[r²SCAN on r²SCAN+rVV10 geometries] bare Si(111) reconstructed 2×2 with adatoms and rest atoms, reacted AlMe3 (split into C2H6Al (on Si) and CH3 (on Si)), coverage 0.65 per nm² (remark: the real surface's full reconstruction is left out; other products may be lower): ΔVL on adsorption with respect to the adsorbate-free substrate = -0.03 eV
[r²SCAN on HSE06 geometries] α-quartz SiO2 in P3221, Al on Si's site next to interstitial Na, charge -1, spin 1/2, about C1 symmetry, nucleus: Al with 4 O at 1.71 to 1.78 Å, part of the defect, 3.24 Å from the atom with the most spin (remark: this charge is never the stable one): ²⁷Al quadrupolar coupling constant = 6.46 MHz, spin density integrated over the atom's Voronoi cell = 0.001 electrons
[r2SCAN] α-Al2O3 in R-3c, Hf on Al's site next to a vacancy of Al, in its lowest form at each charge (remark: not checked against measurements): relaxation volume of the defect with charge -1, electron chemical potential at the VBM = 12.4 Å³, relaxation volume for q = -1, E_F at the CBM = 4.5 Å³
[LDA on r²SCAN+rVV10 geometries] free-standing (001) slab of monoclinic (P21/c) HfO2 with 6 cation layers, 2×1 cell, bare, doped with 1 N for O and 1 F for O per 53 Å² cell, dopants in the outermost cation layer (remark: not checked against measurements): E_sol, N from HF and NH3, H2O given off = 0.932 eV per N, dopant-induced shift in the vacuum-level step ΔE_vac (dopant side minus far side) = -0.48 eV
[HSE06] 3C-silicon carbide, Al substitutional on Si, net spin 1 μB at charge 0 and 0 μB at charge -1 (remark: such values missed their lab check): effective harmonic phonon energy of the q = 0 potential energy curve in the 0/-1 configuration coordinate diagram = 50 meV, Franck–Condon relaxation energy in charge state -1 after a vertical transition from charge state 0 = 0.30 eV, Huang–Rhys factor for lattice relaxation after the charge-state change 0 → -1, evaluated in charge state -1 = 3.7, effective harmonic phonon energy of the q = -1 potential energy curve in the 0/-1 configuration coordinate diagram = 72 meV, free-to-bound emission linewidth at 0 K (electron capture in charge state 0) = 0.41 eV
[HSE06 on r²SCAN geometries] AlN in P63mc, interstitial N at the threading mixed (a+c) dislocation, Burgers vector 1/3⟨11-23⟩, line along [0001], glide plane (1-100), lowest core structure found, one defect per 10.0 Å of line (remark: the same calculation in r2SCAN missed its lab check in Si; the core shifts or is rebuilt, so it depends on the defects' spacing; may not be converged with the cell's size): defect–dislocation binding energy at E_F = E_V + 1.35 eV, positive for attraction = 4.09 eV, defect–dislocation binding energy at E_F = E_V + 4.15 eV, positive for attraction = 5.24 eV
[rev-vdW-DF2] the reaction Ru(CH2CHCH2)2(cod)* → Ru(CH2CHCH2)2* + cod* on Ru(0001) precovered with 1.9 CH2CHCH2 per nm², 1.59 nm² cell, cod: 1,5-cyclooctadiene (remark: this method missed its lab check on clean surfaces' barriers; DFT didn't follow the whole path; the saddle is mainly another motion than the bond's breaking): activation barrier relative to the adsorbed reactant = 2.06 eV, TS energy vs. gas-phase reactant = 0.77 eV
[HSE06] interfacial N dangling bond backed by two Ga and one Al, with F added, in Si3N4 on the polar faces of Al0.25Ga0.75N, 1.1 Å into the Al0.25Ga0.75N from interface 2, the N face, (000-1), of Al0.25Ga0.75N against Si3N4 (remark: one site in one model; a metastable level; a lower structure may be missing; involves a charge at which the stack's own anions bond to each other; the carrier is trapped on other atoms nearby; this method missed its lab check): +4/+2 trap level above the Al0.25Ga0.75N valence band edge = 0.91 eV, +2/+1 trap level above the Al0.25Ga0.75N valence band edge = 1.80 eV, +2/0 trap level above the Al0.25Ga0.75N valence band edge = 1.57 eV